First-principles data

Within r2SCAN on HSE06 geometries, a N interstitial defect neighboring a H interstitial defect in m-hafnium oxide (charge +1, spin 1/2, about C1 symmetry, nucleus: H with 1 N at 1.05 Å and 1 Hf at 2.48 Å, part of the defect, 1.05 Å from the atom with the most spin) (remark: this charge is never the stable one) is found to have an isotropic hyperfine constant a of the ¹H nucleus of -45.0 MHz, a ¹H dipolar hyperfine coupling T (A∥ = a_iso + 2T) of 23.9 MHz and a local spin population from Voronoi analysis of 0.034 electrons.

perovskite CaTiO3 with 1 Hf for Ti in 8 formula units (stress-free, space group P1) was studied in HSE06 on r2SCAN+rVV10 geometries (remark: not checked against measurements), where its calculated bandgap equals 4.1 eV.

the gas-phase dissociation GaF(NH2) → GaF + NH2 was studied in CCSD(T)//ωB97X-D3(BJ) (remark: not checked against measurements), where its 0 K bond dissociation energy equals 1.20 eV.

Within r2SCAN+rVV10, monoclinic (P21/c) Hf0.5Zr0.5O2 with Sc on 6.25% of the cation sites and W on 3.12% of the cation sites (stress-free, one quasi-random Zr15Hf14Sc2WO64 cell) (remark: not checked against measurements) is found to have a smallest of the three pseudocubic lattice parameters of 5.101 Å, an intermediate pseudo-cubic cell parameter of 5.198 Å and a longest pseudocubic lattice parameter of 5.268 Å.